hybrid DFT (HSE06) predicts that AlN (space group Fm-3m) (+0.75% uniaxial strain along [001]) has a computed band gap of 5.97 eV. In the lab, unstrained AlN (wurtzite, P63mc) shows a band gap of 6.2 eV (298 K).
hybrid DFT (HSE06) gives R-Nb2O5 (+1% biaxial strain in the (010) plane) a computed band gap of 3.92 eV. Experiment gives unstrained Nb2O5 (amorphous) a band gap of 3.4 eV.
OFR2 gives orthorhombic Sn5Si4C (space group No. 44) a computed band gap of 0.00 eV.
r²SCANh predicts that triclinic Li2HPS4 (space group No. 1) (-1% uniaxial strain along [100]) has a computed band gap of 3.57 eV.
DFT (PBEsol) predicts that SnSi7C2Ge6 (space group R3m) (+0.8% biaxial strain in the (0001) plane) has a computed band gap of 0.00 eV.
HSE06+D3(BJ) gives triclinic C5H5NSe3 (space group No. 2) (on the lattice of C5H5NTe3) a computed band gap of 1.53 eV.
DD-r²SCANH predicts that NaSrTiBiO6 (space group F-43m) has a computed band gap of 3.02 eV.
hybrid DFT (HSE06) predicts that Ni3Co3Ga2 (space group Pmmm) (+3.6% biaxial strain in the (001) plane, other dimensions held) (remark: doubtful: it relaxed to a cell whose proportions differ from the given one's by over 8%) has a computed band gap of 0.00 eV.
WC predicts that Ag (space group Im-3m) has a computed band gap of 0.00 eV. Experiment gives Ag (phase not stated) a band gap of 0 eV (a metal, no gap).
GW (G0W0 from r²SCAN) gives orthorhombic Sr3GeO (space group No. 62) (remark: doubtful: the k-mesh, or the interpolation on it, may be too coarse) a computed band gap of 0.92 eV.
DD-r²SCANH predicts that monoclinic AgSbS16F6 (space group No. 15) has a computed band gap of 4.56 eV.
PBEsol+D3(BJ) predicts that Cu2Ga2S3Te (space group C2) has a computed band gap of 0.64 eV.
hybrid DFT (HSE06) gives monoclinic Ta6O (space group No. 12) (at 3 GPa) a computed band gap of 0.00 eV.
DFT (PBEsol) gives orthorhombic Hf7AlC2N2 (space group No. 25) (+3% biaxial strain in the (001) plane) a computed band gap of 0.00 eV.
DFT (PBEsol) predicts that SrPb5Te6 (space group C2/m) has a computed band gap of 0.95 eV.
vdW-DF-cx gives LaAg5Se4 (space group C2/m) a computed band gap of 0.00 eV.